DFT results

At the RPBE level, an ordered alloy with Ge substituting for 1 of 8 Si atoms in silicon in Fd$\bar{3}$m (P$\bar{4}$3m Si$_7$Ge cell, zero net charge, (111)[11$\bar{2}$] shear deformation with all other strains free to relax) shows a τ$_{true}$ at shear strain γ = 1.4% of 0.73 GPa, a τ$_{true}$ at shear strain γ = 3.5% of 1.78 GPa, a τ$_{true}$ at shear strain γ = 7% of 3.36 GPa, a τ$_{true}$ at shear strain γ = 10.5% of 4.69 GPa, a τ$_{true}$ at shear strain γ = 14% of 5.74 GPa and a τ$_{true}$ at shear strain γ = 17.5% of 6.48 GPa.